{"formula": "AgMgGaSe3", "sg": "C2221", "xc": "derived from a search for surface states (r2SCAN)", "remark": "may differ on a face or cut of like energy", "bulk bandgap retention at the surface with a semilocal functional [%]": 100}